Cs2SeF2Br3Cl in Fmm2
functional: DFT (PBEsol)
remark: doubtful: the cell and its end members may not have kept one structure
mixing enthalpy with respect to I4/mmm Cs₂SeF₂Cl₄ and I4/mmm Cs₂SeF₂Br₄: 2.196 meV/atom